When the reaction O-[C2H6ClSi]* + HfCl4 → O-HfCl3* + [C2H6ClSi]Cl at a full inhibitor layer of dichlorodimethylsilane (bound by SiMe2Cl2 + H* → SiC2H6Cl* + HCl; 2.8 per nm²) on amorphous SiO$_2$ surface bearing 4.1 OH groups per nm² (10 Pa gas pressure, 1.45 nm² cell) is calculated with transition-state theory on HSE06-D3(BJ)//r2SCAN+rVV10 (remark: not checked against measurements; one patch of a glass that a learned potential made; the slab has a lower form; with estimated vibrations), the log10(r$_{net}$ / s⁻¹) per site at 150 °C, competing reactions neglected is -17.4, the log10(r$_{net}$ / s⁻¹) per site at 250 °C, competing reactions neglected is -14.3 and the log10(r$_{net}$ / s⁻¹) per site at 350 °C, competing reactions neglected is -12.1.